[r²SCAN+rVV10] α-cristobalite SiO2(101) with 4.9 single silanols per nm², etch step (*O)3SiF + HF(g) + MeOH(g) → (*O)2SiF2 + *OH + CH3OH(g) (HF breaking the Si-O back bond, with MeOH as the proton's relay), 1.63 nm² cell: E_HOMO (slab, before reaction, vs. vacuum) = -8.21 eV, lowest unoccupied orbital energy of the initial slab on the absolute vacuum scale = -1.53 eV, highest occupied eigenvalue of the reacted slab, referenced to the vacuum level, with no gas-phase products present = -8.24 eV, lowest unoccupied energy level of the slab relative to vacuum after the reaction step and removal of any gaseous product = -1.79 eV
[r²SCAN+rVV10] (NH₂ + H)/Si(100)-(2×1) (one pair on each dimer, every NH₂ on the same side of the row), etch step (*Si)2(*SiH)Si(NH2) + HF(g) → (*Si)2SiF(NH2) + *SiH2 (HF breaking the Si-Si dimer bond), 1.18 nm² cell (remark: its k-points omit Γ, so the gap may be too wide): E_HOMO (slab, before reaction, vs. vacuum) = -4.53 eV, lowest unoccupied orbital energy of the initial slab on the absolute vacuum scale = -3.02 eV